{"formula": "hydroxylated monoclinic HfO2(-111) with terminal and bridging OH densities of 2.3 and 2.3 nm⁻² respectively", "case": "band of the Hf-O stretch of OH bonded to two Hf (mixed with the skeletal bend at Hf bonded to three Cl and three O; one mode per cell) at the reacting site after the step O-H* + HfCl4 → O-HfCl3* + HCl, computational cell 1.3 nm² in area", "xc": "PBEsol", "remark": "not checked against measurements; the product may have lower forms; less sure, as it couples to atoms that were held", "surface-normal component of the infrared intensity per cell [km/mol]": 2.5}
{"formula": "clean (110) surface of molybdenum", "case": "reaction Si(OH)(OtBu)3 → Si(OtBu)3* + OH* (Si(OH)(OtBu)3 = tris(tert-butoxy)(hydroxy)silane), 1.12 nm² of surface per supercell", "xc": "rev-vdW-DF2//r²SCAN+rVV10", "remark": "r2SCAN+rVV10 missed its lab check on barriers; crowded by its periodic images", "energy of the transition state with respect to the separated reactants [eV]": -1.58}
{"formula": "amorphous In-Ga-Zn oxide (In:Ga:Zn = 1:1:4)", "case": "O atom (bonded to 2 In, 1 Ga and 1 Zn; 3.89 Å from the defect) at an O vacancy holding one H (charge +1; as H on metal; the missing O was bonded to 1 Ga and 2 Zn; nearest metals Zn at 1.9 Å, Ga at 1.9 Å, Zn at 2.3 Å, Zn at 3.5 Å and In at 3.6 Å)", "xc": "r2SCAN", "remark": "not checked against measurements; a learned potential made the glass; without the cell's charged background, about 0.2 eV higher per unit of positive charge; with the core hole its sign may differ", "O 1s BE shift (initial state only) vs. mean O BE of the defect-free film [eV]": 0.54, "initial-state O 1s core-level binding energy shift relative to the same atom in the defect-free structure [eV]": -0.01}
{"formula": "diamond cubic Si", "sg": "Fd-3m, No. 227", "case": "Ge–Si complex (Ge_Si–Si_i), charge +1, spin 1/2, about Cs symmetry, nucleus: Si with 4 Si at 2.35 to 2.37 Å, 4.48 Å from the atom with the most spin, mean of 2 alike", "xc": "PBEsol on HSE06 geometries", "remark": "this charge is never the stable one", "local spin population from Voronoi analysis [electrons]": 0.021}
{"formula": "the gas-phase dissociative electron attachment e⁻ + TiH2F → TiHF⁻ + H", "xc": "CCSD(T)//ωB97X-D3(BJ)", "remark": "not checked against measurements; a ground state's spin is unsure", "thermochemical onset at 0 K [eV]": 2.04}
{"formula": "reduced-density amorphous InGaZnO4 (ρ = 5.53 g cm⁻³)", "case": "O atom (bonded to 2 In, 1 Ga and 1 Zn; to 1 In, 1 Ga and 1 Zn without the defect; 2.35 Å from the defect) at interstitial H (charge -1; as H on metal; nearest metals Zn at 1.7 Å, Ga at 1.8 Å, Zn at 2.2 Å, Ga at 2.9 Å and Ga at 3.1 Å)", "xc": "LAK on r²SCAN geometries", "remark": "such values missed their lab check; a learned potential made the glass; usually not the lowest form at this charge", "¹⁷O quadrupole coupling constant (C_Q) [MHz]": 4.88}
{"formula": "wurtzite ZnO", "case": "Mg–vacancy complex (Mg_Zn–v_Zn), charge 0, spin 1, about C1 symmetry, nucleus: Zn with 4 O at 1.93 to 2.01 Å, 3.97 Å from the atom with the most spin", "xc": "HSE06", "remark": "the isotropic part lacks core polarization", "⁶⁷Zn Fermi contact parameter a [MHz]": -9.06, "Zn-67 anisotropic HFCC A_dip (A∥ = A_iso + 2A_dip) [MHz]": 1.09}
{"formula": "bixbyite In2O3", "sg": "Ia-3, No. 206", "case": "missing In atom, on In bonded to 6 O at 2.19 Å on average, magnetization 1 μB per cell at charge 0 and 0 μB per cell at charge -1", "xc": "DD-r²SCAN + one-dimensional multiphonon theory with HSE06 coupling", "remark": "one charge is never the lowest (negative U); the host also self-traps holes; from an extrapolated curve; other routes probably dominate; such values missed their lab check badly, and real capture can be far faster", "hole-capture cross section of the -1 charge state at 300 K, direct multiphonon process [cm²]": 6.9e-17}